orthorhombic HfVB3 (Cmcm) | r2SCAN | reflectance at 450 nm 50 % | reflectance at 550 nm 50 % | reflectance at 633 nm 53 % | reflectance at 650 nm 53 %
Sr4GeAs4 (P-43n) | r²SCAN+rVV10 | theoretical minimum direct energy gap 1.05 eV
rhombohedral Sc4C2Bi (R-3m) | r2SCAN | perceptual lightness L* 72 | CIE 1976 a* coordinate 1 | b* coordinate in CIELAB colour space 8 | CIELAB chroma C* 8
Ti3TaC2N2 (R-3m) | r2SCAN | principal EFG component V_zz at the Ta site -2.01 ×10²¹ V/m² | (V_xx − V_yy)/V_zz at the Ta site 0.00 | abs(C_Q) for Ta 154 MHz | highest ν_NQR(Ta) 33.0 MHz | principal EFG component V_zz at the C site 0.09 ×10²¹ V/m² | (V_xx − V_yy)/V_zz at the C site 0.00